First-principles data

formula  space group  lab value  method  remark  result
Cs2ThI6  P-3m1  -  PBE  -  theoretical min. direct gap 3.10 eV
HoTiO3Cl  C2/m  -  r²SCAN+rVV10  4f levels left out  theoretical bandgap energy 3.72 eV
Cs2OsO4F2  R3  -  r2SCAN  -  total magnetic moment per atom 0.00 Bohr magnetons per atom
U3B2N2  R-3m  -  r2SCAN  -  highest magnetic moment on any atom 1.27 μ_B; μ_0M_s 0.00 T; absolute value of the spin polarization at E_F 0.0 %; lowest energy among non-FM spin configurations, referenced to FM -6 meV per magnetic atom
NaSbTeO6  R3  -  r2SCAN  -  formation energy from the elements -1.42 eV atom⁻¹
Rb2SiBrF5  P4/nmm  -  QSGW  -  minimum direct band gap (QSGW) 9.74 eV
LiPt3O4  Pm-3n  -  PBE  -  volume 11.7 Å³ per atom
CoO(OH)  Pmn2_1  CoO(OH) (NaHF2 type, R-3m): density = 4.92 g/cm³ (X-ray density, X-ray powder diffraction)  r²SCAN+U  -  calculated density 5.58 g/cc; signed distance to the hull of all other phases (positive above) 22 meV/atom